DFT results

With rev-vdW-DF2, we obtain for the band of the symmetric C-H stretch of CH3 bonded to C (one mode per cell) at the reacting site before the step O-Ru(EtCp)* + N2H4 → O-Ru(NHNH2)* + EtCpH (earlier: Ru(EtCp)(dmpd) binds at O-H and loses dmpd as Hdmpd; dmpd = 2,4-dimethylpentadienyl) on SiO2(101) (α-cristobalite, 4.9 single silanols/nm²) (cell area 1.6 nm²) (remark: such values missed their lab check in r2SCAN+rVV10) a harmonic vibrational frequency of 2941 cm-1.